ωB97M-V//ωB97X-D3(BJ) run on the gas-phase dissociative ionization e⁻ + ZrCl4(NH3) → ZrCl3(NH3) + Cl⁺ + 2 e⁻ (remark: not checked against measurements) finished: thermochemical onset at 0 K = 17.72 eV
r2SCAN+rVV10 on r2SCAN geometries run on interstitial Cu in amorphous LaAlO3, charge: 0, configurational average over supercells (remark: not checked against measurements; a learned potential made the glass; charge or spin leaves the guest in some cells) finished: diffusion barrier for 10 Å of travel starting at the global-minimum site = 1.52 eV